compound & space group & case & theory & vibrational energy ħω of B in the fixed host (lowest of three modes) [meV] & vibrational energy ħω of B in the fixed host (middle of three modes) [meV] & vibrational energy ħω of B in the fixed host (highest of three modes) [meV] \\
\hline
Ni & Fm$\bar{3}$m & boron in an interstitial position, ferromagnetic phase, B at its ground-state site, 6 Ni in its first shell & RPBE & 78 & 78 & 78 \\